Formula & System & Method & Remark & lg(k/s⁻¹) for the reaction starting from the adsorbed state, 250 °C \\
\hline
a-HfO2 with an OH site density of 6.7 sites/nm² & reaction O-[C3H9Si]* + ZrCl4 → O-ZrCl3* + [C3H9Si]Cl at a full inhibitor layer of (dimethylamino)trimethylsilane (bound by SiMe3(NMe2) + H* → SiC3H9* + C2H7N; 2.5 per nm²), less one molecule per cell,, lateral cell area 1.19 nm², under 10 Pa of gas & transition-state theory on optB88-vdW//r2SCAN+rVV10 & not checked against measurements; one patch of a glass that a learned potential made; with estimated vibrations & -7.9 \\